DFT results

| Crystal | Space group | Theory | K<sub>0</sub> [GPa] |
|---|---|---|---|
| Nb8V2Tc4O7 | P4/mmm | r²SCAN | 259 |
| dysprosium molybdenum oxide Dy<sub>2</sub>MoO<sub>6</sub> | C2/c | r2SCAN+U | 132 |
| Mn<sub>5</sub>FeGa<sub>2</sub> intermetallic | P-4m2 | r²SCAN | 110 |
| copper gold vanadium telluride CuAu<sub>2</sub>VTe<sub>4</sub> | P-42m | r²SCAN | 31 |
| titanium oxide Ti<sub>6</sub>O | P-31c | r²SCAN | 141 |
| copper magnesium molybdenum oxide Cu<sub>4</sub>Mg<sub>3</sub>MoO<sub>8</sub> | R-3m | r2SCAN+U | 127 |
| SrZnSbH | R-3m | r²SCAN | 44 |
| palladium bromide PdBr<sub>2</sub> | Pnnm | r²SCAN | 12 |
| manganese nickel aluminum germanide MnNi<sub>4</sub>Al<sub>2</sub>Ge | R-3m | r²SCAN | 170 |
| Sc<sub>3</sub>BN | Cmcm | r²SCAN | 125 |
| palladium gold antimonide PdAu<sub>3</sub>Sb<sub>4</sub> | P-3m1 | r²SCAN | 96 |
| Ag2AuSn5P6 | Cm | r²SCAN | 62 |